{"compound": "TaC", "space_group": "Fm-3m", "system": "dissolved Sb, rich limits set by the pure elements or spontaneous vacancies, ignoring other compounds", "method": "r2SCAN", "remark": "this method missed its lab check; may not be converged with the cell's size; this route is in doubt", "Ta-rich equilibrium activation enthalpy of diffusion via V_C, with its most stable site as the zero of energy [eV]": 5.83, "activation energy for C-vacancy-mediated diffusion at equilibrium under C-rich conditions, referenced to the most stable site [eV]": 7.72}
{"compound": "ZrC", "space_group": "Fm-3m", "system": "silicon impurity atoms dissolved, chemical potentials bounded by the elemental phases or spontaneous vacancy formation, competing compounds not considered", "method": "PBEsol on r2SCAN geometries", "remark": "the same calculation in r2SCAN missed its lab check", "Zr-rich equilibrium activation enthalpy of diffusion via V_C, with its most stable site as the zero of energy [eV]": 2.44, "activation energy for C-vacancy-mediated diffusion at equilibrium under C-rich conditions, referenced to the most stable site [eV]": 3.41}